DFT results

crystal; system; method; remark; initial-state O 1s binding-energy shift (relative to its element's mean in the defect-free film) [eV]; initial-state O 1s binding-energy shift (relative to the same atom without the defect) [eV]
non-crystalline In–Ga–Zn oxide with [In]:[Ga]:[Zn] = 3:1:1; "O atom (bonded to 2 In and 1 Zn; 3.29 Å from the defect) at an O vacancy with one H 3.9 Å away (charge +1; as H on metal; the missing O was bonded to 1 In and 3 Zn; the metals nearest to the vacant site are Zn at 2.0 Å, Zn at 2.1 Å, Zn at 2.4 Å, In at 2.5 Å and In at 3.0 Å)"; r²SCAN; "not checked against measurements; a learned potential made the glass; without the cell's charged background, about 0.2 eV higher per unit of positive charge; with the core hole its sign may differ"; 0.11; 0.29
amorphous GaZnO_x (Ga/Zn = 1/1); "O atom (bonded to 1 Ga and 3 Zn; 2.94 Å from the defect) at interstitial H (charge -1; as a hydroxyl; nearest metals Ga at 2.5 Å, Ga at 2.6 Å, Zn at 2.6 Å, Zn at 2.9 Å and Zn at 3.4 Å)"; r²SCAN; "not checked against measurements; a learned potential made the glass; metals trap two of the electrons; includes a lasting rearrangement of the glass; without the cell's charged background, about 0.2 eV higher per unit of positive charge; with the core hole its sign may differ"; 0.36; 0.16
amorphous InGaO_x (In/Ga = 1/1); "O atom (bonded to 1 In and 2 Ga; 2.48 Å from the defect) at interstitial H (charge +1; as a hydroxyl; nearest metals Ga at 2.4 Å, Ga at 2.5 Å, Ga at 2.5 Å, Ga at 2.6 Å and In at 3.2 Å)"; r²SCAN; "not checked against measurements; a learned potential made the glass; without the cell's charged background, about 0.2 eV higher per unit of positive charge; with the core hole its sign may differ"; 0.21; 0.07
amorphous InZnO_x (In/Zn = 1/5); "O atom (bonded to 1 In and 3 Zn; 3.03 Å from the defect) at an O vacancy (charge +2; the missing O was bonded to 2 In and 2 Zn; nearest metals In at 2.2 Å, Zn at 2.2 Å, In at 2.4 Å, Zn at 2.5 Å and Zn at 3.2 Å)"; r²SCAN; "not checked against measurements; a learned potential made the glass; the structure isn't a minimum in HSE06; without the cell's charged background, about 0.2 eV higher per unit of positive charge; with the core hole its sign may differ"; -0.09; 0.34